HSE06 on r2SCAN geometries predicts that an O atom (bonded to 2 In and 2 Zn; 3.92 Å from the defect) at an O vacancy (charge +2; the missing O was bonded to 1 In, 2 Ga and 1 Zn; nearest metals Ga at 1.9 Å, Ga at 2.0 Å, Zn at 2.1 Å, In at 2.5 Å and Zn at 3.7 Å) in low-density amorphous structure of InGaZnO4 at 5.24 grams per cubic centimetre (remark: such values missed their lab check; a learned potential made the glass; includes a lasting rearrangement of the glass) has a quadrupole coupling C_Q of ¹⁷O of -2.33 MHz.